{"formula": "Mo3P", "sg": "No. 223", "xc": "PBEsol", "energy of formation [eV/atom]": -0.24}
{"formula": "Hg3PtSn8", "sg": "No. 221", "xc": "HSE06", "volume [Å³/atom]": 27.4}
{"formula": "Ti4Nb4SeS3", "sg": "I4mm", "xc": "r2SCAN+D3(BJ)", "density of states within about 0.4 eV of the Fermi level [states/eV per atom]": 0.586, "highest zone-centre vibration of the computed cell [cm⁻¹]": 355.3, "energy of mixing from TiNbSe and TiNbS in the P4/nmm structure [meV/atom]": 4.966}
{"formula": "L10 VPt", "xc": "SCAN", "remark": "doubtful: it includes the strain energy of another functional's geometry", "energy of formation [eV/atom]": -0.80}
{"formula": "CdZn4SSe4", "sg": "No. 119", "xc": "PBEsol", "remark": "without LO-TO splitting", "top optical phonon [cm-1]": 292}
{"formula": "Zn2STe", "sg": "P-4m2", "xc": "HSE06", "calculated band gap [eV]": 1.87, "experiment": "ZnS0.5Te0.5 (alloy): band gap 2.36 eV"}
{"formula": "Cs4ZnAsP", "sg": "No. 160", "xc": "PBEsol", "bulk modulus [GPa]": 14}
{"formula": "β-TiBr3", "xc": "optB86b-vdW", "remark": "doubtful", "spin polarisation near the Fermi level [%]": 66.75}
{"formula": "Ca3ZnAg2", "sg": "P4/mmm", "xc": "MS2", "calculated band gap [eV]": 0.00}
{"formula": "Sn4STe3", "sg": "No. 166", "xc": "PBEsol", "remark": "without LO-TO splitting", "top optical phonon [cm-1]": 184}
{"formula": "In5GaAs3Sb3", "sg": "No. 156", "xc": "PBEsol", "shear modulus (Hill average) [GPa]": 22.71, "Young's modulus (Hill average) [GPa]": 58.94, "elastic constant C11 [GPa]": 80.79, "elastic constant C12 [GPa]": 33.59, "elastic constant C13 [GPa]": 28.87, "elastic constant C33 [GPa]": 93.65}
{"formula": "HfPt2Ag", "sg": "No. 123", "xc": "PBEsol", "volume [Å³/atom]": 16.6}